DFT results

According to HSE06 with spin-orbit coupling, spins along c, Ruddlesden-Popper Sr2TiO4 (space group I4/mmm) has an E_inv (HSE06, negative for inverted bands) of 3.66 eV and an energy gap E_g from HSE06 with spin-orbit interaction of 3.50 eV.